Calculated properties

thermal atomic layer deposition of Ti5Si3 from Ti(N(CH3)2)4, SiH4 and H2 (pulsed in that order) on Ti5Si3(0001) terminated by both Si and Ti, doses: 10 Pa for 2 s then 100 Pa for 10 s then 100 Pa for 10 s, with 5 s purges by a mean-field microkinetic model on rev-vdW-DF2 (worse than guessing on published processes) (remark: this model missed its lab check; the model has no sink for the precursor's carbon, so any that stays limits growth; no growth of Ti5Si3, with solid Ti2N favoured; that may be false, as this functional puts deposition too far uphill) => net areal density of Si atoms added per cycle at 100 °C 0.00 atoms/nm², net areal density of Ti atoms added per cycle at 100 °C 0.00 atoms/nm²